Simulation summary

Crystal  Symmetry  Case  Theory  E_vac − E_F [eV]
NbW2Mo8  C2/m  (100) surface, 5.6 Å film  HSE  3.83
Ga2Pd3Mn (110)  P4/mmm  4.4 Å thick  HSE  4.59
HfSe5  Cmcm  nanosheet, 1-layer  DFT-LDA  5.31
Zn4Ba3Ge2 (010)  C2/m  8.8 Å thick  GGA-PBEsol  2.80
NbFr2Br6 (111)  Fm-3m  12.4 Å thick  SCAN+rVV10  3.97
CdNaK2F6 (100)  I4/m  12.0 Å thick  r2SCAN+SOC  8.04
CoMgAs (110)  Pnma  10.1 Å thick  DFT-LDA  3.99
full-Heusler AlCo2Mn (110)  -  4.0 Å thick  BEEF-vdW  4.84